DFT results

MoAl2 [Fm-3m] by PBE (remark: doubtful) -> magnetization M 0.39 μ_B/atom
Fe2Pt2Cu3 [No. 139] by PBEsol -> magnetization M 0.88 μ_B/atom
FePdPt2 [No. 123], on the lattice of FePdNi2 by revTPSS -> magnetization M 0.99 μ_B/atom
MnFeTi2O6 [No. 146], at 4.5 GPa by WC -> magnetization M 0.10 μ_B/atom
MnFePdNi5 [No. 123], -2.25% biaxial strain in the (001) plane by PBEsol -> magnetization M 1.17 μ_B/atom
Pb2FeGe2O7 [No. 113] by r2SCAN -> magnetization M 0.00 μ_B/atom
FeSn2 [Fmmm], +2% uniaxial strain along [001] by r2SCAN -> magnetization M 0.00 μ_B/atom
VNbS4, 2D sheet, +1% biaxial strain in its plane by LDA -> magnetization M 0.00 μ_B/atom